DFT results

r2SCAN meta-GGA predicts that K4ZnSb2 [#166] (+1% isotropic strain within the (10-10) plane) (remark: without LO-TO splitting) has a top optical phonon of 281 cm-1.
GGA-PBEsol predicts that Ba2TcH7 [#8] (shear strain of +2.25% between the [001] and [010] directions) (remark: without LO-TO splitting) has a top optical phonon of 1939 cm-1.
r2SCAN meta-GGA gives Zr3Ga [P63/mmc] (remark: without LO-TO splitting) a top optical phonon of 230 cm-1.
GGA-PBEsol predicts that YScIn2N4 [#166] (remark: without LO-TO splitting) has a top optical phonon of 579 cm-1.